Mg2Ti3Pd17Au6 [R-3m]
functional: r2SCAN
total magnetic moment per atom: 0.00 μB per atom

orthorhombic Cd2SiS4 [Pnma, No. 62]
functional: evGW0
theoretical energy gap: 3.24 eV

orthorhombic Ca2Si [Pnma]
functional: r2SCAN
mean atomic volume: 27.5 Å3/atom

monoclinic Gd2MgBe2Si2O10 [P21/c, No. 14]
functional: an estimate of Ce³⁺'s light (r2SCAN+U ΔSCF and a learned potential's force constants, scaled to measurement)
estimated Ce³⁺ 5d→4f emission energy: 3.16 eV

Ni11V8O32 [P-1]
functional: r2SCAN+U
mass per unit volume: 4.71 g cm⁻³
decomposition energy ΔEd (compound minus competing phases): 39 meV atom⁻¹
total density of states (TDOS) at EF: 0.21 per eV per atom

orthorhombic Sc5Ni3 [Pnma, No. 62]
functional: r2SCAN
total magnetic moment per atom: 0.00 μB per atom

Zn16SnSi15N32 [P1]
functional: r2SCANh
theoretical energy gap: 4.40 eV

MgAl2Te4 [R-3m], (0001) surface
functional: r2SCAN+rVV10
IP: 4.66 eV

hexagonal Zr2W3Re (10-10) surface [P63/mmc, No. 194]
functional: r2SCAN
surface energy σ: 2.96 J/m^2

monoclinic MgAs2O6 [C2/c, No. 15]
functional: HSE06
mean atomic volume: 12.9 Å3/atom

orthorhombic WMo [Cmme, No. 67]
functional: PBEsol
K0: 302 GPa

zinc-blende RuC
functional: HSE06
theoretical Eg (direct): 1.78 eV
theoretical fundamental gap including spin–orbit effects: 1.28 eV
mass per unit volume: 8.23 g cm⁻³
decomposition energy ΔEd (compound minus competing phases): 373 meV atom⁻¹

tetragonal SrPd2As2 [P4/nmm, No. 129]
functional: r2SCAN
mean atomic volume: 20.0 Å3/atom

monoclinic KLiCu2Si4O12 [C2/m, No. 12]
functional: HSEsol
ΔEf: -2.23 eV/atom

tetragonal Hf2CuBi2 [I4/mmm, No. 139]
functional: r2SCAN+rVV10
remark: the magnetic order is undecided
total magnetic moment per atom: 0.00 μB per atom

tetragonal ThCu2Zn2 [I4/mmm, No. 139]
functional: r2SCAN
K0: 104 GPa

monoclinic Al2Ge5O13 [P2/m, No. 10], interstitial H
functional: the study of a defect in DD-RSH-CAM (with r2SCAN+rVV10's lattice and size correction)
DD-RSH-CAM acceptor ionisation energy of the defect, measured from the valence band edge: 5.64 eV
distance of the deepest charge transition level from the closer band edge, calculated with DD-RSH-CAM: 0.17 eV
Hi donor transition level below the CBM, calculated with DD-RSH-CAM: 0.17 eV
DD-RSH-CAM formation energy of H_i⁺ at the VBM referenced to H2 gas: -3.27 eV

Rb12Zn17GeS24 [C2]
functional: r2SCAN
total magnetic moment per atom: 0.00 μB per atom

orthorhombic Tm2BeO4 (101) surface [Pnma, No. 62]
functional: r2SCAN
surface energy σ: 1.31 J/m^2

triclinic MnFe2HfSb(PO4)6 [P1, No. 1]
functional: r2SCAN+U
shear modulus G: 37 GPa
modulus of elasticity in tension: 99 GPa

Zr5N6 [C2/m], interstitial He
functional: r2SCAN
binding energy of an extra helium atom to the host lattice: -0.64 eV
ΔV_rel(He_i): 1.7 Å3
change in total magnetic moment of the cell on adding one He atom: 0.00 μB

tetragonal Mg3Rh4Hg2H [I4/mmm, No. 139]
functional: r2SCAN
mass per unit volume: 9.91 g cm⁻³
decomposition energy ΔEd (compound minus competing phases): 51 meV atom⁻¹
cohesive energy per atom: 3.31 eV/atom
total density of states (TDOS) at EF: 0.41 per eV per atom

tetragonal Co2AlTe [I4/mmm, No. 139]
functional: r2SCAN
mean atomic volume: 17.0 Å3/atom

monoclinic LiCuZnSiS4 (010) surface [Pc, No. 7]
functional: r2SCAN
surface energy σ: 0.36 J/m^2